First-principles data

- CsCl-type AlCo, uniaxial strain ∥ [001]: +1.5%: GGA-PBEsol atomic volume 11.3 A^3/atom
- InAl5P6 in Cm: LAK (remark: doubtful: it includes the strain energy of another functional's geometry) formation enthalpy -0.69 eV per atom
- trigonal Te in P3_121, -1.5% (10-10) biaxial strain, out-of-plane dimension fixed: PBE+D3(BJ) lowest optical phonon frequency at Γ (imaginary shown as negative) 81.91 cm⁻¹
- Al3AsP2 in P3m1, uniaxial strain ∥ [1-100]: -1.5%: SCAN calculated bandgap energy 1.65 eV